{"compound": "gallium fluoride", "space_group": "Cmcm", "system": "V_F^{0} center (site 4 of 4), gallium-rich, 24 atoms/cell", "method": "OFR2", "remark": "doubtful: it includes the strain energy of another functional's geometry", "defect formation enthalpy ΔH_f [eV]": 1.89}
{"compound": "Y6MoO12", "space_group": "R-3", "method": "r2SCAN", "lattice parameter a [Å]": 9.750, "c-axis length [Å]": 9.327}
{"compound": "CuGe2As3", "space_group": "Imm2", "method": "TM", "electronic DOS in a window of about ±0.2 eV centered on the Fermi energy [states/eV per atom]": 0.106}
{"compound": "HgCoC4N4S4", "space_group": "I-4", "method": "r2SCAN", "maximum site-projected spin moment [Bohr magnetons]": 2.488}
{"compound": "ZrSn3S5Se3", "space_group": "P3m1", "method": "HSE06+D3", "calculated largest spacing between adjacent energy levels near the Fermi level [eV]": 1.540, "calculated energy gap between occupied and unoccupied states [eV]": 1.540}
{"compound": "gadolinium sesquisulfide(001)", "space_group": "Pnma", "system": "7.5 Å thick", "method": "PBEsol", "average nearest-neighbor distance [Å]": 2.647, "slab thickness d between the centres of the outermost atoms [Å]": 6.437, "minimum distance between any two atoms [Å]": 2.591}
{"compound": "Cu2CdGeS2Se2", "space_group": "C2", "system": "Zn_Cd center, 1 out of 4", "method": "DD-r²SCANH+SOC", "calculated largest spacing between adjacent energy levels near the Fermi level [eV]": 1.088, "calculated energy gap between occupied and unoccupied states [eV]": 1.088}
{"compound": "Ag3Te(11-20)", "space_group": "P6_3/mmc", "system": "9.2 Å thick", "method": "PBEsol", "surface energy γ [J/m2]": 0.48}
{"compound": "Mn4RuCo3", "space_group": "Pmmm", "system": "Ir substituting for Ru, 1 in 4", "method": "PBEsol", "substitution energy E_sub [eV]": -0.48}
{"compound": "Pd2CuIn", "space_group": "P4/mmm", "system": "Co_Cu center, 1 out of 8", "method": "LDA", "remark": "doubtful", "electronic DOS in a window of about ±0.4 eV centered on the Fermi energy [states/eV per atom]": 0.378, "spin polarization P close to the Fermi level [%]": -34.09}
{"compound": "Zr4PtAg", "space_group": "P4/mmm", "system": "Pt_Ag^{0} center, simulation box of 24 atoms", "method": "PBEsol", "electronic DOS in a window of about ±0.4 eV centered on the Fermi energy [states/eV per atom]": 0.673}
{"compound": "Ta5Mo4Fe", "space_group": "P4/mmm", "system": "Ta_Fe^{0} center, simulation box of 40 atoms", "method": "SOGGA11", "electronic DOS in a window of about ±0.4 eV centered on the Fermi energy [states/eV per atom]": 0.707, "spin polarization P close to the Fermi level [%]": 1.96, "maximum site-projected spin moment [Bohr magnetons]": 0.461}